Simulation summary

monoclinic HfO2, O-O pair (O_{i}–O_{i}), net charge +2 e by DFT-r2SCAN (remark: such values missed their lab check, which had only other elements; the frozen core may make Hf's shifts 10 to 20% too large) => initial-state Hf 4f BE shift vs. the perfect crystal (avg. of 2 atoms, 2.2 Å from defect center) 0.76 eV, initial-state Hf 4f BE shift vs. pristine bulk (one atom, 2.3 Å from defect center) 0.67 eV, initial-state Hf 4f BE shift vs. pristine bulk (one atom, 3.6 Å from defect center) 0.62 eV, initial-state Hf 4f BE shift vs. pristine bulk (one atom, 3.9 Å from defect center) 0.42 eV